r²SCAN run on Ba2C (P4/mmm) finished: magnetization = 0.044 T, spin polarization at the Fermi level = -15 %
r²SCAN+U run on MgInMoF6 (P-31c) finished: magnetization = 0.23 T
r²SCAN run on VFeAl (I4mm) finished: magnetization = 0.20 T, spin polarization at the Fermi level = -1 %
r²SCAN+U run on NiGeTaO6 (P4_2nm) finished: magnetization = 0.13 T
r²SCAN run on MgFe4P12 (Im-3) finished: magnetization = 0.080 T, spin polarization at the Fermi level = -77 %
r²SCAN run on Ca8Ga2Sn (C2/m) finished: magnetization = 0.056 T, spin polarization at the Fermi level = 49 %
r²SCAN+U run on RaPuF6 (R-3m) finished: magnetization = 0.21 T
r²SCAN run on Ni4Pt5 (P1) finished: magnetization = 0.51 T, spin polarization at the Fermi level = -52 %
r²SCAN run on PuTcPH2 (Cmcm) finished: magnetization = 0.95 T, spin polarization at the Fermi level = 55 %
r²SCAN run on Ni2CoGe (I4/mmm) finished: magnetization = 0.53 T, spin polarization at the Fermi level = -69 %
r²SCAN+rVV10 run on PaPuCl5 (P2_1/m) finished: magnetization = 0.51 T
r²SCAN run on Sr2Rh4InSb3 (P-4m2) finished: magnetization = 0.031 T, spin polarization at the Fermi level = 7 %
r²SCAN run on RbLiAmO3 (Cmcm) finished: magnetization = 0.61 T, spin polarization at the Fermi level = 100 %
r²SCAN run on NiPd2Pt3 (C2/c) finished: magnetization = 0.37 T, spin polarization at the Fermi level = -37 %
r²SCAN+U run on Cu3SnO4 (I-42m) finished: magnetization = 0.12 T, spin polarization at the Fermi level = -92 %
r²SCAN run on FeNiRh (I4mm) finished: magnetization = 1.54 T, spin polarization at the Fermi level = -76 %